Simulation summary

Ca4Au (Fdd2)
functional: r²SCAN
DOS at the Fermi level: 0.73 per eV per atom

Sc2Co5AlB2 (P4/mbm)
functional: r²SCAN
DOS at the Fermi level: 0.23 per eV per atom

Nb4Ru4Ir5 (I4/m)
functional: r²SCAN
DOS at the Fermi level: 0.55 per eV per atom

YRhB4 (I4/mmm)
functional: r²SCAN
DOS at the Fermi level: 0.17 per eV per atom